Calculated properties

adsorbate-free CoSi2(111) cut to expose an intact Si-Co-Si sandwich layer, N atom (bonded to 2 H and C, and to Si of the surface) of intact adsorbed tBuNH2, at a coverage of 0.91/nm²
functional: r²SCAN ΔSCF on r²SCAN+rVV10 geometries
remark: not checked against measurements
core-level N 1s binding-energy shift (relative to N bonded to 2 H and C in gaseous tBuNH2, after adding the adsorbate-free surface's work function): 1.00 eV
initial-state part of the N 1s shift (relative to N bonded to 2 H and C in gaseous tBuNH2, after adding the adsorbate-free surface's work function): 3.97 eV
final-state (screening) part of the N 1s shift (relative to N bonded to 2 H and C in gaseous tBuNH2, after adding the adsorbate-free surface's work function): -2.97 eV

InGaZnO4 (amorphous), O atom (neighbours Ga at 1.84 Å (which has 4 O), Ga at 1.86 Å (5 O), In at 2.16 Å (5 O); 2.59 Å from the defect) at interstitial H (charge -1; as H on metal; nearest metals Zn at 1.7 Å, In at 1.9 Å, Zn at 2.7 Å, In at 2.9 Å and Ga at 3.3 Å)
functional: LAK ΔSCF on r²SCAN geometries
remark: not checked against measurements; a learned potential made the glass; usually not the lowest form at this charge; includes a lasting rearrangement of the glass; without the cell's charged background, about 0.2 eV higher per unit of positive charge
core-level O 1s binding-energy shift (relative to its element's mean in the defect-free film): 0.46 eV

PMe3 adsorbed on α-cristobalite SiO2(101) with 4.9 single silanols per nm², non-dissociative adsorption, θ = 0.61 nm⁻²
functional: HSE06-D3//r²SCAN+rVV10
remark: the same calculation in r2SCAN+rVV10 missed its lab check
adsorption energy (negative if bound): -0.78 eV

LaCl2(NH3)⁻ + Cl dissociation channel of electron attachment to an isolated LaCl3(NH3) molecule
functional: r²SCAN-D4//ωB97X-D3(BJ)
remark: not checked against measurements
thermochemical threshold energy at 0 K: 4.73 eV

clean Ru(0001), reaction Hf(NMe2)4 → Hf(NMe2)3* + NMe2* (Hf(NMe2)4 = tetrakis(dimethylamido)hafnium) at a full inhibitor layer of thiophene (bound by thiophene → C4H4S*; 2.5 per nm²), 1.57 nm² slab cell, gas phase at 10 Pa
functional: transition-state theory on rev-vdW-DF2//r²SCAN+rVV10
remark: not checked against measurements; from a constrained structure, not a true saddle; with estimated vibrations
log10 of the net rate per site in s⁻¹, ignoring competing reactions (150 °C): -28.5
log10 of the net rate per site in s⁻¹, ignoring competing reactions (250 °C): -24.3
log10 of the net rate per site in s⁻¹, ignoring competing reactions (350 °C): -21.5

freestanding ZrO2 membrane with (101) faces and 3 cation layers, derived from the polar oIII polymorph (Pca2_1), bare slab, polar direction along c, face labels follow the polarization of the bulk-truncated structure
functional: r²SCAN+rVV10
remark: not checked against measurements
energy of the crystal that it was cut from relative to the bulk monoclinic (P21/c) phase: 34.8 meV per cation

tantalum boride (Ta3B2) (space group P4/mbm), after r2SCAN structural relaxation
functional: r2SCAN meta-GGA
ballistic conductance per area (across the (001) plane): 0.615 ×10¹⁵ S/m²
ballistic conductance per area (across the (100) plane): 0.455 ×10¹⁵ S/m²
ballistic conductance per area (across the (110) plane): 0.444 ×10¹⁵ S/m²
ballistic conductance per area (across the (101) plane): 0.566 ×10¹⁵ S/m²
ballistic conductance per area (across the (111) plane): 0.537 ×10¹⁵ S/m²

interstitial hydrogen near the interface of SiO2 with Si0.5Ge0.5(001) pseudomorphically strained to Si, 5.6 Å into the amorphous SiO2 from interface 1, bonded to 1 O at charge +1, bonded to 1 Si at charge -1, Fermi level at the VBM of Si0.5Ge0.5, against H2 molecules
functional: HSE06 hybrid DFT
remark: one site in one model; its depth differs with its charge; not checked against measurements
formation energy (charge -1): 2.27 eV

initially pristine wurtzite ZnO(10-10) with HBr adsorbed at 0.7 nm⁻², 1.34 nm² supercell
functional: r²SCAN+rVV10
mean Bader charge (added Br bonded to 2 Zn): -0.56 e
mean Br-Zn bond length (added Br bonded to 2 Zn): 2.509 Å

Se adatom on a freestanding 2H-MoSe2 monolayer
functional: r²SCAN+rVV10+SOC
remark: such values missed their lab check
transition level above valence band (0/-1): 1.82 eV
transition level below conduction band (0/-1): -0.36 eV
transition level relative to the vacuum level (0/-1): -3.66 eV

hydrogen-passivated Si(100)-2×1 surface with one hydrogen atom on each dimer atom, etch step (*Si)2(*SiH)SiH + NF2(g) → (*Si)2(*SiH)Si• + NHF2(g) (NF2• taking H), cell area 1.18 nm²
functional: r²SCAN+rVV10
change in the cell's outward dipole (at the transition state, from the surface before the step): -0.13 e Å
Hirshfeld charge of the reacting Si atom (at the transition state): 0.04 e
Hirshfeld charge of the reacting H atom (at the transition state): -0.03 e
Hirshfeld charge of the reacting N atom (at the transition state): 0.10 e
change in the cell's outward dipole (after the step, with any gaseous product gone, from the surface before the step): -0.01 e Å

aqueous conversion of [Ni(C6H6O7)(H2O)3] (octahedral, triplet, ligand bound by 1 alcohol OH and 2 carboxyl O, protonated at carboxyl O and coordinated alcohol O) to [Ni(C6H6O7)(H2O)5] (octahedral, triplet, ligand bound by 1 carboxyl O, protonated at alcohol O and carboxyl O), balanced by liquid water; ligand, in any protonation state: citrate
functional: ωB97M-V/SMD//B3LYP-D4 with 12 explicit outer waters and a learned potential's vibrations
remark: not checked against measurements; unsure by about 10 kJ/mol
standard Gibbs energy change at 25 °C: 22.0 kJ/mol